First-principles data

## gas-phase reaction Ga(nPr)Cl2 → GaCl2 + nPr
PBE0-D3(BJ) results
d_reactant(Ga-C), leaving ligand: 1.945 Å
Σ(Wiberg-Mayer bond orders) to the leaving ligand: 0.88
relaxed bond force constant k_relaxed for the bond that dissociates: 234 N/m
net charge on the dissociating ligand in the undissociated reactant from Bader analysis: -0.27 e
non-ZPE-corrected dissociation energy to fragments in their unrelaxed geometries: 334 kJ mol⁻¹